First-principles data

| Compound | Space group | Functional | ε1 at 633 nm | Imaginary dielectric function ε2(633 nm) |
|---|---|---|---|---|
| ZnAl₅ | Amm2, no. 38 | DFT-r2SCAN | -61 | 17 |
| SrPd₂P₄ | Fddd, no. 70 | DFT-r2SCAN | 5.9 | 11 |
| MgZrPd₂Al₂ | P3̄m1, no. 164 | DFT-r2SCAN | -1.1 | 15 |
| CsCePdS₃ | P2₁/m, no. 11 | r2SCAN+rVV10 | 6.0 | 3.3 |
| SrOs4Sb12 | Im-3 | DFT-r2SCAN | 26 | 8.7 |
| LaPt₅ | P6/mmm, no. 191 | DFT-r2SCAN | -6.1 | 26 |
| YRhSi | P4/nmm | DFT-r2SCAN | 1.2 | 16 |
| PrScGe | I4/mmm | DFT-r2SCAN | 4.2 | 19 |